Computed values

Calculations on BiTlNi₃S₂ [R3̄m] with r²SCAN (remark: the magnetic order is undecided) yield a net magnetization of 0.0 μB/atom.
Calculations on IrV₃ [Fm3̄m] with r²SCAN yield a net magnetization of 0.0 μB/atom.
With r2SCAN+rVV10, we obtain for TiMnTe₂ [P4/mmm] a theoretical density of 5.61 g/cm^3, an energy relative to competing phases of 155 meV/atom, an energy of cohesion of 3.89 eV atom⁻¹ and a DOS at EF of 0.51 per eV per atom.
With r²SCAN, we obtain for CuYBaO₃ [P2₁/m] a theoretical density of 5.64 g/cm^3, an energy relative to competing phases of 100 meV/atom and an energy of cohesion of 5.71 eV atom⁻¹.
With r2SCAN+rVV10, we obtain for the (0 1 1) facet of AgSbSe [P1̄] a surface formation energy of 0.4 J/m2.
Calculations on the (0 0 1) facet of Ga₂Ge₂Te [I4₁/amd] with r²SCAN yield a surface formation energy of 0.6 J/m2.
Calculations on Mn3Pd4Te4 [P-43m] with r²SCAN yield a cell volume per atom of 22 Å³/atom.
Calculations on CuGa₂O₄ (copper(II) gallate) [Imma] with r2SCAN+U (remark: the magnetic order is undecided) yield a maximum magnetic moment on an individual atom of 0.70 μ_B, a magnetization of 0.05 T and a magnetic energy difference ΔE = E_other − EFM (lowest-energy other order) of -12 meV per magnetic atom.